bare Ru(0001), reaction EtI → C2H4* + I* + H* (in which further bonds part too; EtI = iodoethane), 1.01 nm² cell, gas at 10 Pa; transition-state theory on r²SCAN+rVV10 (remark: this method missed its lab check on sticking probabilities; a lower path may exist; a structure isn't fully relaxed; its electronic state is in doubt; other bonds change too); log10 k_r (reverse reaction, k_r in s⁻¹) at 250 °C -9.5
clean platinum (111) surface, reaction Ru(dmbd)(CO)3 → C9H9O3Ru* + H* (by C-H scission; Ru(dmbd)(CO)3 = tricarbonyl(2,3-dimethylbutadiene)ruthenium), lateral cell area 1.07 nm², under 10 Pa of gas; transition-state theory on r²SCAN+rVV10 (remark: this method missed its lab check on sticking probabilities; its electronic state is in doubt; with estimated vibrations); log10 k_r (reverse reaction, k_r in s⁻¹) at 250 °C 6.9; log10 of the reaction probability per surface collision at 250 °C 0.0
clean tungsten (110) surface, reaction MoO2Cl2 → MoO2Cl* + Cl* at a full inhibitor layer of acetic acid (bound by AcOH → C2H3O2* + ½ H2; 7.4 per nm²), lateral cell area 1.48 nm², under 10 Pa of gas; transition-state theory on optB88-vdW//r²SCAN+rVV10 (remark: not checked against measurements; from a constrained structure, not a true saddle; the inhibitors move aside, over an unknown barrier; with estimated vibrations); log10 k_r (reverse reaction, k_r in s⁻¹) at 400 °C 9.5
amorphous SiO₂ with 4.1 OH/nm², reaction O-H* + Ru(acac)3 → O-Ru(acac)2* + Hacac (Ru(acac)3 = tris(acetylacetonato)ruthenium) at a full inhibitor layer of acetic acid (bound by AcOH + OH* → C2H3O2* + H2O; 3.4 per nm²), less one molecule per cell,, lateral cell area 1.45 nm², under 10 Pa of gas; transition-state theory on HSE06-D3(BJ)//r²SCAN+rVV10 (remark: not checked against measurements; from a constrained structure, not a true saddle; one patch of a glass that a learned potential made; the slab has a lower form; the top may be a constrained point on the way into the layer; with estimated vibrations); log10 k_r (reverse reaction, k_r in s⁻¹) at 250 °C 3.9; log10 of the reaction probability per surface collision at 250 °C -15.5
pristine (100) surface of TiN, reaction [C4H9S]* + Zr(NMe2)4 → NMe2* + [C4H9S]Zr(NMe2)3 (Zr(NMe2)4 = tetrakis(dimethylamido)zirconium) at a full inhibitor layer of butanethiol (bound by BuSH → C4H9S* + ½ H2; 5.6 per nm²), less one molecule per cell,, lateral cell area 1.78 nm², under 10 Pa of gas; transition-state theory on optB88-vdW//r²SCAN+rVV10 (remark: not checked against measurements; a higher saddle may lie on the way; from a constrained structure, not a true saddle; other bonds change too; the reference layer relaxed to a lower form; with estimated vibrations); log10 k_r (reverse reaction, k_r in s⁻¹) at 250 °C -0.4
amorphous HfO2 with 6.7 OH per nm², reaction [C5H7O2]* + Hf(NMe2)4 → NMe2* + [C5H7O2]Hf(NMe2)3* (Hf(NMe2)4 = tetrakis(dimethylamido)hafnium) at a full inhibitor layer of acetylacetone (enol) (bound by Hacac + OH* → C5H7O2* + H2O; 3.3 per nm²), 1.19 nm² cell, gas at 10 Pa; transition-state theory on rev-vdW-DF2//r²SCAN+rVV10 (remark: not checked against measurements; a product has no bond to the surface, and might desorb; from a constrained structure, not a true saddle; one patch of a glass that a learned potential made; with estimated vibrations); log10 k_r (reverse reaction, k_r in s⁻¹) at 250 °C -5.2
bare Cu(111), reaction HfCp(NMe2)3 → C11H22HfN3* + H* (by C-H scission; HfCp(NMe2)3 = (cyclopentadienyl)tris(dimethylamido)hafnium) at a full inhibitor layer of pyridine (bound by pyridine → C5H4N* + ½ H2; 4.7 per nm²), 1.48 nm² cell, gas at 10 Pa; transition-state theory on optB88-vdW//r²SCAN+rVV10 (remark: not checked against measurements; a product has no bond to the surface, and might desorb; the inhibitors move aside, over an unknown barrier; with estimated vibrations); log10 k_r (reverse reaction, k_r in s⁻¹) at 250 °C 0.8
Cu₂O(100) with bridging OH at an areal density of 5.6/nm², standing in for copper's native oxide, reaction [C6H6N]* + MoCl5 → Cl* + [C6H6N]MoCl4 at a full inhibitor layer of aniline (bound by aniline + OH* → C6H6N* + H2O; 4.2 per nm²), lateral cell area 1.43 nm², under 10 Pa of gas; transition-state theory on optB88-vdW//r²SCAN+rVV10 (remark: not checked against measurements; a surface atom is drawn up, over an unknown barrier; from a constrained structure, not a true saddle; in the adsorbed product the ligand only bridges to the surface; its electronic state is in doubt; other bonds change too; with estimated vibrations); log10 k_r (reverse reaction, k_r in s⁻¹) at 400 °C 6.2
amorphous TiO₂ with 4.1 OH/nm², reaction O-H* + Ru(PhEt)(Et-chd) → O-Ru(PhEt)(Et-chd·H)* (Ru(PhEt)(Et-chd) = (1-ethyl-1,4-cyclohexadiene)(ethylbenzene)ruthenium), lateral cell area 1.46 nm², under 10 Pa of gas; transition-state theory on optB88-vdW//r²SCAN+rVV10 (remark: r2SCAN+rVV10 missed its lab check on sticking probabilities; a higher saddle may lie on the way; a lower path may exist; one patch of a glass that a learned potential made; the saddle covers only part of the step); log10 k_r (reverse reaction, k_r in s⁻¹) at 250 °C 5.6
AlN(0001) slab in which three of every four top aluminum atoms carry NH₂ and the fourth carries NH₃, reaction N-H* + HfCpCl3 → N-Hf(C5H5)Cl2* + HCl (HfCpCl3 = trichloro(cyclopentadienyl)hafnium), lateral cell area 1.00 nm², under 10 Pa of gas; transition-state theory on HSE06-D3(BJ)//r²SCAN+rVV10 (remark: r2SCAN+rVV10 missed its lab check on sticking probabilities; the adsorbed by-product has given its proton to another atom; the polar slab has an unscreened field); log10 k_r (reverse reaction, k_r in s⁻¹) at 250 °C 8.7
amorphous Si₃N₄ with surface densities of 4.3 NH₂ and 4.3 NH per nm², reaction N-H* + Ru(EtCp)2 → N-Ru(EtCp)* + EtCpH (Ru(EtCp)2 = bis(ethylcyclopentadienyl)ruthenium) at a full inhibitor layer of 2,2,6,6-tetramethyl-3,5-heptanedione (enol) (bound by Hthd + NH2* → C11H19O2* + NH3; 1.7 per nm²), less one molecule per cell,, lateral cell area 1.16 nm², under 10 Pa of gas; transition-state theory on HSE06-D3(BJ)//r²SCAN+rVV10 (remark: not checked against measurements; its edge-sharing tetrahedra may be unusually reactive; one patch of a glass that a learned potential made; the reference layer relaxed to a lower form; the slab has a lower form; with estimated vibrations); log10 k_r (reverse reaction, k_r in s⁻¹) at 250 °C 7.7; Arrhenius desorption energy E_des of the gaseous product, T = 250 °C 1.49 eV; base-10 logarithm of the product desorption rate constant in s⁻¹ at 250 °C 4.1
clean cobalt (0001) surface, reaction Mo(C6H6)2 → C12H11Mo* + H* (by C-H scission), lateral cell area 0.84 nm², under 10 Pa of gas; transition-state theory on r²SCAN+rVV10 (remark: this method missed its lab check on sticking probabilities; a higher saddle may lie on the way; crowded by its periodic images); log10 k_r (reverse reaction, k_r in s⁻¹) at 250 °C 7.4
bare Mo(110), reaction Mo(NtBu)2(NMe2)2 → Mo(NtBu)2(NMe2)* + NMe2* (Mo(NtBu)2(NMe2)2 = bis(tert-butylimido)bis(dimethylamido)molybdenum) at a full inhibitor layer of trimethoxy(propyl)silane (bound by Si(nPr)(OMe)3 → SiC5H13O2* + CH2O* + ½ H2; 2.0 per nm²), 1.54 nm² cell, gas at 10 Pa; transition-state theory on rev-vdW-DF2//r²SCAN+rVV10 (remark: not checked against measurements; a product has no bond to the surface, and might desorb; the inhibitors move aside, over an unknown barrier; with estimated vibrations); log10 k_r (reverse reaction, k_r in s⁻¹) at 250 °C 1.6
bare WC(0001), ending in W, reaction Ru(EtCp)2 → C14H17Ru* + H* (by C-H scission; Ru(EtCp)2 = bis(ethylcyclopentadienyl)ruthenium) at a full inhibitor layer of aniline (bound by aniline → C6H6N* + ½ H2; 3.4 per nm²), lateral cell area 0.88 nm², under 10 Pa of gas; transition-state theory on optB88-vdW//r²SCAN+rVV10 (remark: not checked against measurements; an unconfirmed saddle; other bonds change too; with estimated vibrations); log10 k_r (reverse reaction, k_r in s⁻¹) at 250 °C 7.5; log10 of the reaction probability per surface collision at 250 °C -7.7
hydroxylated m-ZrO₂(1̄11) with 4.5 bridging OH/nm², reaction O-H* + HfCl4 → O-HfCl3* + HCl, lateral cell area 1.33 nm², under 10 Pa of gas; transition-state theory on rev-vdW-DF2//r²SCAN+rVV10 (remark: this method missed its lab check on sticking probabilities; a higher saddle may lie on the way; an unconfirmed saddle; the saddle covers only part of the step; the saddle may be that of another motion; with estimated vibrations); log10 k_r (reverse reaction, k_r in s⁻¹) at 250 °C 10.8; log10 of the reaction probability per surface collision at 250 °C 0.0
Si(100) (2×1) reconstructed surface with every dimer atom capped by one H, reaction RuO4 → RuO3* + O* (with further changes of bonds, opening one of the surface's Si-Si bonds, with one of its O inserted into a bond of the surface), lateral cell area 1.18 nm², under 10 Pa of gas; transition-state theory on optB88-vdW//r²SCAN+rVV10 (remark: r2SCAN+rVV10 missed its lab check on sticking probabilities; a higher saddle may lie on the way; a lower, reacted state exists; a spin crossing wasn't calculated; a structure isn't fully relaxed; an unconfirmed saddle; other bonds change too; the path was followed in a higher electronic state; with estimated vibrations); log10 k_r (reverse reaction, k_r in s⁻¹) at 250 °C 11.1; log10 of the reaction probability per surface collision at 250 °C 0.0
amorphous Ta₂O₅ with 4.7 OH/nm², reaction MoCl5 → MoCl4* + Cl* at a full inhibitor layer of (dimethylamino)trimethylsilane (bound by SiMe3(NMe2) + H* → SiC3H9* + C2H7N; 3.9 per nm²), less one molecule per cell,, lateral cell area 1.27 nm², under 10 Pa of gas; transition-state theory on HSE06-D3(BJ)//r²SCAN+rVV10 (remark: not checked against measurements; a higher saddle may lie on the way; a product has no bond to the surface, and might desorb; an unconfirmed saddle; one patch of a glass that a learned potential made; the slab has a lower form; with estimated vibrations); log10 k_r (reverse reaction, k_r in s⁻¹) at 400 °C 3.2
amorphous Si₂N₂O surface model with NH₂, OH and NH groups at respective areal densities of 1.7, 3.4 and 3.4 nm⁻², reaction O-H* + BCl3 → O-BCl2* + HCl, lateral cell area 1.18 nm², under 10 Pa of gas; transition-state theory on rev-vdW-DF2//r²SCAN+rVV10 (remark: this method missed its lab check on sticking probabilities; a lower path may exist; a proton moves first, over the path's highest saddle; its edge-sharing tetrahedra may be unusually reactive; one patch of a glass that a learned potential made; the adsorbed by-product has given its proton to another atom; the slab has a lower form); log10 k_r (reverse reaction, k_r in s⁻¹) at 250 °C 10.3
amorphous Al2O3 with 7.2 OH per nm², reaction O-H* + WF6 → O-WF5* + HF at a full inhibitor layer of bis(dimethylamino)dimethylsilane (bound by SiMe2(NMe2)2 + H* → SiC4H12N* + C2H7N; 1.8 per nm²), less one molecule per cell,, 1.11 nm² cell, gas at 10 Pa; transition-state theory on rev-vdW-DF2//r²SCAN+rVV10 (remark: not checked against measurements; one patch of a glass that a learned potential made; other bonds change too; the slab has a lower form; with estimated vibrations); log10 k_r (reverse reaction, k_r in s⁻¹) at 400 °C 0.7; Arrhenius desorption energy E_des of the gaseous product, T = 400 °C 0.66 eV; base-10 logarithm of the product desorption rate constant in s⁻¹ at 400 °C 10.8
clean (001) surface of C54-TiSi₂, reaction HfCl4 → HfCl3* + Cl* at a full inhibitor layer of ethanol (bound by EtOH → C2H5O* + H*; 5.1 per nm²), less one molecule per cell,, lateral cell area 1.57 nm², under 10 Pa of gas; transition-state theory on rev-vdW-DF2//r²SCAN+rVV10 (remark: not checked against measurements; from a constrained structure, not a true saddle; the inhibitors move aside, over an unknown barrier; the slab has a lower form; with estimated vibrations); log10 k_r (reverse reaction, k_r in s⁻¹) at 250 °C 11.8; log10(forward TOF / s⁻¹) at 250 °C, without the back reaction 4.1